Calculated properties

formula	space group	case	method	energy of formation [eV]
B2 TiZn	Pm-3m	neutral Ti-on-Zn antisite, 32-atom cell, Zn-rich	MACE-MPA-0 (machine-learned potential)	0.96
ordered CdS0.5Se0.5	#123	Se_S^{0}, 32-atom simulation cell, with respect to the elemental phases	GGA-PBEsol	0.11